First-principles data

Task: estimate the r2SCAN+rVV10 result for a film of Ag(110) [Fm-3m] on CuInO2(01-12) [R-3m] (remark: this method failed a lab check: work of separation).
Answer: work of separation 1.19 J/m²